Calculated properties

Task: estimate the RPBE//r2SCAN+rVV10 result for the etch step (*O)SiF3 + CHF3(g) → *OCHF2 + SiF4(g) (CHF3 breaking the last Si-O back bond; once the site has reacted with 2 HF) on amorphous SiO2 with 4.1 F per nm² (at the Si that starts bonded to F at 1.56, F at 1.57, F at 1.57 and O at 1.60 Å, whose 1.60 Å bond breaks, 1.45 nm² cell) (remark: not checked against measurements; a better way to the gas may need less; one patch of a glass that a learned potential made; one site of one small amorphous model; the surface is metastable, as it has a lower form).
Answer: desorption energy of the gaseous product -0.36 eV